First-principles data

compound & symmetry & system & method & remark & result \\
\hline
amorphous SiO$_{2}$ surface with OH at an areal density of 4.1 nm⁻² & - & C atom (in C4H10OSi; bonded to 3 H and O) of the adsorbed product of the step O-H* + O-Si(nPr)(OMe)2* → (O)2Si(nPr)(OMe)* + MeOH (earlier: Si(nPr)(OMe)3 binds at O-H and loses OMe as MeOH), coverage 0.69 per nm² & r²SCAN+rVV10 & one small patch, and a learned potential made the glass; the surface is metastable, as it has a lower form; the product may have lower forms & bond length C-H 1.09 Å; bond length C-O 1.44 Å; height above the adsorbate-free surface's top heavy atom 1.8 Å \\
calcium nickel germanide Ca$_{2}$Ni$_{3}$Ge$_{2}$ & Pmma & r2SCAN structure, axes b < c < a & r²SCAN + Boltzmann transport with a constant mean free path & this method missed its lab check; so anisotropic that a polycrystal's value can lie far from the mean & apparent carrier density from the size of the mean Hall coefficient at 295 K 3.22 ×10²² cm⁻³; Hall mobility at 295 K per nm of mean free path 0.975 cm²/(V s) \\
bare NiSi(010), in the setting Pnma, whose b is the shortest axis & - & surface Si atom (bonded to 4 Ni and Si, and to C of the adsorbate; 0.1 Å above the adsorbate-free surface's top heavy atom) beside intact adsorbed CF, coverage 0.89 per nm² & PBEsol ΔSCF on r²SCAN+rVV10 geometries & its lab check passed, but had no case like this; the thin slab distorts; the surface is metastable, as it has a lower form; a bond of the surface opens & core-level Si 2p3/2 binding energy (from the Fermi level, calibrated to one measured line) 99.43 eV; core-level Si 2p3/2 binding-energy shift (relative to the substrate's own line) -0.33 eV \\
gaseous Ir(C2H4)2 & - & name: bis(ethylene)iridium & binary-encounter-Bethe (BEB) theory on Hartree-Fock orbitals with an ωB97M-V threshold & not checked against measurements; Hartree-Fock's electronic state may differ from DFT's & total electron-impact ionization cross section at 8 eV 0.0650 Å²; total electron-impact ionization cross section at 10 eV 0.547 Å²; total electron-impact ionization cross section at 12 eV 1.62 Å²; total electron-impact ionization cross section at 15 eV 3.65 Å²; total electron-impact ionization cross section at 20 eV 7.26 Å²; total electron-impact ionization cross section at 30 eV 12.4 Å² \\
β-Si3N4(0001) with 6.0 NH2 and 6.0 NH per nm² & - & reaction N-H* + Hf(NEt2)4 → N-Hf(NEt2)3* + HNEt2 (first ligand exchange), 1.50 nm² cell & ωB97M-V//r²SCAN+rVV10 & r2SCAN+rVV10 missed its lab check on barriers; includes a rearrangement after desorption & overall barrier (largest rise from any state to a later one, desorption included) 1.21 eV \\
O interstitial in amorphous In-Ga-O (In:Ga = 1:5) & - & at a site where it rests at charge 0 as a peroxide ion, with O bonded to Ga at 2.00 Å, Ga at 2.02 Å, and O bonded to Ga at 1.86 Å, In at 2.52 Å & DD-PBE0 & a learned potential made the glass; not checked against measurements, and a related check on crystals missed; a single hole may be bound too weakly; one site in one model & effective correlation energy U -1.15 eV \\
interfacial Mg in the Mo(110)/Ti-TiN(111) coincidence interface (Ti-terminated TiN) & - & most stable site, one solute atom per 0.98 nm², matched at 14:13 surface cells, rotated by 0.8°, TiN strained by 0.2% and -2.7% & DFT (r2SCAN) & an idealized interface, with no sites tried inside the TiN & shortest Mg-Ti distance from the solute 2.75 Å; shortest Mg-Mo distance from the solute 2.75 Å; shortest Mg-N distance from the solute 3.53 Å; Bader charge of the Mg solute 1.52 e; Hirshfeld magnetic moment of the Mg solute 0.00 μB; Voronoi volume of the Mg solute 16.9 Å³ \\
amorphous InGaZnO_x (In/Ga/Zn molar ratio 4/2/3) & - & In atom (bonded to 5 O; to 6 O without the defect; 2.41 Å from the defect) at an O vacancy (charge +2; the missing O was bonded to 2 In, 1 Ga and 1 Zn; nearest metals Zn at 2.0 Å, In at 2.3 Å, In at 2.4 Å, Ga at 2.5 Å and Ga at 2.7 Å) & DFT (r2SCAN) & such values missed their lab check, which had only other elements; a learned potential made the glass; the sign means little, as η is near 1 & quadrupole coupling C_Q of ¹¹⁵In -138 MHz; field-gradient asymmetry η 0.95 \\
Ru$_{2}$Al$_{3}$ intermetallic & I4/mmm & fluorine trapped by the ruthenium vacancy, F next to 5 Al & DFT (r2SCAN) & rough, from a coarse k-mesh & relaxation volume 3.8 Å³ \\
zinc oxide ZnO & - & Cu$_{Zn}$–V$_{Zn}$ pair, charge -2, spin 1/2, about Cs symmetry, nucleus: O with 1 Cu at 1.92 Å and 3 Zn at 1.94 to 1.98 Å, 1.92 Å from the atom with the most spin & hybrid DFT (HSE06) & - & net p spin on the atom (in its PAW sphere) 0.030 electrons \\
MgO(100) (initially clean) + 2.8 HF(ads) per nm² & - & 1.41 nm² cell & HSE06//r²SCAN+rVV10 & a rebuilt layer, which a real surface needn't reach & highest occupied level of the slab's upper half (relative to vacuum) -6.83 eV; lowest unoccupied level of the slab's upper half (relative to vacuum) -1.29 eV \\
the gas-phase reaction CoCp(CO)2 → Co(CO)2 + Cp & - & - & a collision-limit estimate on ωB97M(2)//PBE0-D3(BJ) & not checked against measurements; far from the other functionals & log10 of an upper bound on the high-pressure rate constant in s⁻¹ (200 °C) -32.6; log10 of an upper bound on the high-pressure rate constant in s⁻¹ (300 °C) -23.5; log10 of an upper bound on the high-pressure rate constant in s⁻¹ (400 °C) -17.1 \\
4H-SiC & - & point defect Zn$_{Si}$, 4H polytype, charge -1, spin 1/2, on the hexagonal site of Si, about Cs symmetry, nucleus: C with 4 Si at 1.89 to 1.90 Å, 2.93 Å from the atom with the most spin, mean of 2 alike & r²SCAN on HSE06 geometries & - & net spin on the atom (in its Voronoi cell) 0.055 electrons \\
Al$_{3}$Ni intermetallic & Pnma & point defect Ni$_{Al}$, site of multiplicity 4 and symmetry .m. & r²SCAN + dilute-defect thermodynamics with r²SCAN vibrations & not checked against measurements & log10 of the equilibrium concentration per lattice site at 400 °C (stoichiometric crystal) -11.1; log10 of the equilibrium concentration per lattice site at 400 °C (0.2 at.% excess Al) -17.9; log10 of the equilibrium concentration per lattice site at 400 °C (0.2 at.% excess Ni) -5.9 \\
molybdenum phosphide MoP & P-6m2 & WC-type structure, in tension along [2-1-10], other stresses relaxed & DFT (r2SCAN) & - & true tensile stress (at 1% tensile strain) 2.93 GPa; true tensile stress (at 2.5% tensile strain) 6.98 GPa; true tensile stress (at 5% tensile strain) 12.8 GPa; true tensile stress (at 7.5% tensile strain) 17.7 GPa; true tensile stress (at 10% tensile strain) 21.5 GPa; true tensile stress (at 12.5% tensile strain) 24.2 GPa \\
monoclinic ZrO$_{2}$ & P2$_{1}$/c & point defect Te$_{O}$, in its lowest form at each charge & DFT (r2SCAN) & not checked against measurements & relaxation volume (charge 0) 11.8 Å³; slope of the formation energy with tensile biaxial strain in the (001) plane (charge 0) -450 meV/%; slope of the formation energy with tensile strain under uniaxial stress along [100] (charge 0) -60 meV/% \\